Calculated properties

r²SCAN gives K2SnO2 in P212121 a theoretical density of 3.50 g/cm3, a formation energy with respect to competing phases of -12 meV atom⁻¹ and an E_coh of 3.69 eV per atom.